DFT results

HSE06//r²SCAN+rVV10 gives the removal of one surface atom as GeCl4(g) on Ge(111), with one Cl on each top Ge atom, after adsorbing 6.4 Cl per nm² (1.25 nm² cell) (remark: not checked against measurements; a rebuilt layer, which a real surface needn't reach; an upper bound) a lowest-energy removal cost among the sites examined, any ligands taken off the surface of 0.56 eV.

LC-ωPBE-D3(BJ)/SMD//B3LYP-D4 predicts that HCl-mediated W–O bond scission in the WO3 model cluster WO2(OH)-OWO2OH in water (via initial addition of the incoming ligand to the metal, 1 M etchant as a preformed complex, 3 added explicit waters) (remark: this method missed its lab check; the metal has fewer neighbors than in many solids, so may react far more easily than its film; the metal may hold too few waters; ωB97M-V's barriers on metals are below measured ones; forms with a further bridge, which can be much lower, were left out) has a ΔG‡ at 25 °C (maximum rise in G from the reactants or any prior minimum) of 45.7 kJ/mol and a log10 of the pseudo-first-order Eyring rate constant per bond in s⁻¹ at 25 °C and 1 mol/L preassociated etchant of 4.8.

r²SCAN+rVV10 predicts that the ligand transfer Cl* + Hhfac → hfac* + HCl, which hands hfac to a top La atom (originally bonded to 8 Cl) on (10-10) facet of LaCl3 (1.96 nm² slab cell) has an atomic charge of the reacting La atom at the transition state from Bader analysis of 2.18 e, an atomic charge of the reacting Cl atom at the transition state from Bader analysis of -0.38 e and an atomic charge of the reacting H atom at the transition state from Bader analysis of 0.36 e.

PBEsol gives ZnTe (F-43m) (under [110] uniaxial tensile stress) a tensile stress (true) at 28.7% extension of 7.51 GPa and a tensile stress (true) at 30% extension of 7.34 GPa.

optB86b-vdW on r²SCAN geometries predicts that a beryllium-on-silicon substitution (Be_Si) in ZrSi2 (Cmcm) (energetically preferred site among the inequivalent ones) (remark: not checked against measurements) has a solution energy of Be relative to bulk Be and bulk Si of 0.08 eV.

r²SCAN gives interstitial F at the metastable form of the Σ5 (310)[001] symmetric tilt grain boundary in θ-CuAl2 (A = 0.91 nm² per solute) (remark: not checked against measurements) a Rice-Wang change in cleavage work per impurity atom (negative when embrittling), impurity at its minimum-energy site on either cleaved surface of -0.84 eV and a change in ideal work of separation per area, solute in its most stable free-surface site on either side of -0.15 J/m2.

rev-vdW-DF2 predicts that the reaction SiH3N(CH3)2* → SiH2N(CH3)2* + H* on Si-terminated tetragonal WSi2(112) precovered with 9.6 CO per nm² (1.24 nm² cell) (remark: this method missed its lab check on clean surfaces' barriers; the surface itself rearranges; the layer rearranges into a lower form than its reference; an adsorbed state may be short-lived; the layer has a lower arrangement that the search missed; the barrier may be far too high, as the path may not begin at the reactant's lowest pose; the saddle has no imaginary mode on a rigid slab; counts from the reactant's rearranged layer; the search may have missed a lower arrangement of the layer; may include a further rebuilding of the surface; the layer is metastable) has an Ea from the adsorbed reactant of 0.64 eV.

LDA gives α-In2Se3-type In2S2Se QL, atomic order S-In-S-In-Se (bottom first) (the polar form is the one with its fourfold metal below, in a form with sixfold metals and the middle anion off-centre, on the polar form's lattice) (remark: not checked against measurements) an energy relative to the polar phase of -8.84 meV per 5-atom cell.